DFT results

Crystal & Symmetry & Functional & Formation energy [eV/atom] & measured \\
\hline
YCoRuP2 & I-4m2 & r2SCAN & -1.02 & - \\
Ba$_{2}$AgZn$_{3}$ & Cm, no. 8 & r2SCAN & -0.21 & - \\
Y$_{2}$CuSi$_{3}$ & Imm2, no. 44 & r2SCAN & -0.77 & - \\
MgSn$_{4}$Te$_{5}$ & R$\bar{3}$m, no. 166 & r²SCAN+rVV10 & -0.41 & - \\
BaPtWO$_{6}$ & P312, no. 149 & r2SCAN & -2.02 & - \\
Pb$_{5}$SeS$_{4}$ & C2/m, no. 12 & r²SCAN+rVV10 & -0.67 & - \\
NaBiCrMoO$_{8}$ & I$\bar{4}$, no. 82 & r2SCAN & -1.93 & - \\
MnUF$_{6}$·3H$_{2}$O & C2/c, no. 15 & r²SCAN+U & -2.30 & - \\
Ca$_{2}$CrO$_{4}$ & C2, no. 5 & r²SCAN+U & -2.83 & - \\
ScSnO$_{2}$F & P4mm, no. 99 & r2SCAN & -2.88 & - \\
Ca$_{2}$(OH)$_{2}$BrCl & P3m1, no. 156 & r2SCAN & -2.27 & - \\
La$_{2}$AgZn$_{3}$ & Fmmm, no. 69 & r2SCAN & -0.36 & - \\
K$_{2}$CrF$_{8}$ & C2/m, no. 12 & r2SCAN & -2.49 & - \\
Na2U2ZrS6 & C2/m & r2SCAN & -1.78 & - \\
Ce$_{2}$Fe$_{17}$N$_{3}$ & R$\bar{3}$m, no. 166 & r2SCAN & -0.26 & - \\
PtSnP & P2$_{1}$/c, no. 14 & r2SCAN & -0.55 & - \\
Pd$_{2}$SnSi & Pmn2$_{1}$, no. 31 & r2SCAN & -0.49 & - \\
Ni$_{10}$GeB$_{3}$ & Fm$\bar{3}$m, no. 225 & r2SCAN & -0.24 & - \\
Sc$_{3}$Bi$_{2}$As & Fddd, no. 70 & r²SCAN+rVV10 & -1.08 & - \\
La$_{3}$Pd$_{12}$Sn & P4/mmm, no. 123 & r2SCAN & -0.73 & - \\
SrAlP & Pnma, no. 62 & r2SCAN & -0.93 & - \\
Mg$_{2}$Zn$_{3}$Ga$_{8}$ & C2/m, no. 12 & r2SCAN & 0.00 & - \\
Sr$_{2}$Bi & I4/mmm, no. 139 & r²SCAN+rVV10 & -0.95 & - \\
Sn$_{4}$SbAsTe$_{2}$ & P2/m, no. 10 & r²SCAN+rVV10 & -0.12 & - \\
ScInCrCl$_{6}$ & C2, no. 5 & r²SCAN+U+rVV10 & -1.72 & - \\
NdRu2Si2 & I4/mmm & r2SCAN & -0.95 & - \\
RbBeVO$_{4}$ & Pna2$_{1}$, no. 33 & r2SCAN & -2.67 & - \\
ScHfCu$_{6}$ & Pmm2, no. 25 & r2SCAN & -0.17 & - \\
La$_{8}$Ni$_{2}$Ru & C2/m, no. 12 & r2SCAN & -0.14 & - \\
TlAcFe2O6 & Imm2 & r²SCAN+U & -2.02 & - \\
In$_{2}$S$_{3}$ & Imm2, no. 44 & r²SCAN+rVV10 & -0.70 & In2S3 (I41/amd): formation enthalpy -355.8 kJ/mol, or -0.7375 eV/atom (298 K) \\
Sr$_{2}$CaAs$_{2}$ & Ibam, no. 72 & r²SCAN+rVV10 & -1.32 & - \\